Computed values

We ran r2SCAN+rVV10 on copper aluminum ditelluride (space group Pm) and found that its band centre from the valence band top (filled shells, Te 5p) is -3.23 eV.

We ran r2SCAN meta-GGA on Sn6AuAg (space group R-3) and found that its plasma frequency is 6.78 eV, its rms Fermi velocity is 10.1 ×10⁵ m/s, its resistivity times mean free path is 11.5 ×10⁻¹⁶ Ω m², its lowest plasma frequency is 6.68 eV, its highest plasma frequency is 7.00 eV and its resistivity times mean free path along best axis is 11.4 ×10⁻¹⁶ Ω m².